{"compound": "rhombohedral YInCl2", "space_group": "R3m, #160", "system": "2D form, 1-layer", "method": "PBE+D3(BJ)", "energy of cleavage [J m⁻²]": 0.26}
{"compound": "orthorhombic ScHO2", "space_group": "Cmc21, #36", "system": "2D form, 2 ML", "method": "vdW-DF-cx", "energy of cleavage [J m⁻²]": 1.01}
{"compound": "tetragonal ordered In0.5Ga0.25Al0.25N", "space_group": "I-4, #82", "system": "neutral Al on the In site (Al_In) (site 1 of 2), 32 atoms per supercell", "method": "PBE0@PBE", "calculated largest energy gap near the Fermi level [eV]": 2.829, "calculated electronic gap between occupied and empty levels [eV]": 2.829}
{"compound": "ordered Al0.625In0.125Ga0.25Se", "system": "2D form", "method": "PBE+D3(BJ)", "remark": "doubtful: it includes the strain energy of another functional's geometry", "mixing energy relative to isostructural In3GaSe4 and Al3GaSe4 sheets [meV atom⁻¹]": -6.367}
{"compound": "trigonal CdPbSeTe", "space_group": "P3m1, #156", "system": "(11-20)-oriented surface, thickness t = 11.6 Å", "method": "HSEsol", "CBM depth below vacuum [eV]": 3.56}
{"compound": "β-Si3N4", "space_group": "P63/m, #176", "system": "C substitutional on N (C_N) (site 2 of 2), with 12.5% carbon", "experiment": "undoped Si3N4 (amorphous): band gap 5.0 eV (approximate value)", "method": "PBE+D2", "calculated largest energy gap near the Fermi level [eV]": 2.833, "calculated electronic gap between occupied and empty levels [eV]": 0.156}
{"compound": "rhombohedral Zr3Si3N8", "space_group": "R3, #146", "method": "PBEsol", "lattice parameter a [Å]": 9.186, "lattice constant c [Å]": 6.701}
{"compound": "trigonal ordered W0.5Mo0.5N", "space_group": "P3m1, #156", "system": "(11-20)-oriented surface, thickness t = 7.3 Å", "method": "PBEsol", "⟨d_NN⟩ [Å]": 1.978, "z_max − z_min of the slab's atomic positions [Å]": 6.169, "separation of the closest pair of atoms [Å]": 1.926}
{"compound": "monoclinic PdPt2Co3O6", "space_group": "C2/m, #12", "system": "(010)-oriented surface, thickness t = 12.7 Å", "method": "LDA", "remark": "doubtful: it includes the strain energy of another functional's geometry", "specific surface energy [J m⁻²]": 2.20}
{"compound": "LiSrTiH6", "space_group": "F-43m", "system": "neutral Sr vacancy, 36-atom cell", "method": "PBEsol", "average outward relaxation of the first-neighbor shell around the defect [Å]": 0.289, "largest atomic shift in the host crystal [Å]": 0.530}
{"compound": "W2MoSi6", "space_group": "Immm", "system": "(001) surface, 19.4 Å film", "method": "PET-OMat-S (machine-learned potential)", "specific surface energy [J m⁻²]": 2.56}
{"compound": "LiFeO2", "space_group": "I41/amd", "method": "rigid-ion Morse (force field)", "atomic volume [Å3/atom]": 8.4}
{"compound": "zincblende GaP", "space_group": "F-43m, #216", "system": "(110)-oriented surface, thickness t = 11.5 Å", "experiment": "surface energy 1.9 J/m² (zinc-blende, (110) face)", "method": "r2SCAN", "specific surface energy [J m⁻²]": 0.92}
{"compound": "tetragonal CoNiSi4", "space_group": "P4/mmm, #123", "system": "As substitutional on Si (As_Si), biaxial ε_∥ = -1% on (001), 12.5% As", "method": "PBEsol", "lattice parameter a [Å]": 3.733, "lattice constant c [Å]": 5.520, "mean distance between the dopant and its 4 nearest neighbours [Å]": 2.340, "relative change in volume per atom [%]": 1.985}
{"compound": "GeSb2Se4", "system": "As substituting for Se (next to 3 Sb) in a sheet, under +2.4% of biaxial strain in its plane, 6.25% As", "method": "rev-vdW-DF2", "remark": "doubtful", "total magnetization of the cell [μ_B]": 0.999}
{"compound": "monoclinic ordered Ga0.2Al0.4In0.4Sb", "space_group": "Cm, #8", "method": "HSE06@PBE", "calculated E_gap [eV]": 0.94}